DFT results

At the r2SCAN+rVV10 level, Ga2AlN3 (Cmc21) shows a magnetic moment per atom of 0.00 μ_B/atom. According to r²SCAN, cubic La4Si3O12 (No. 220) has a mean atomic volume of 14.5 Å^3/atom.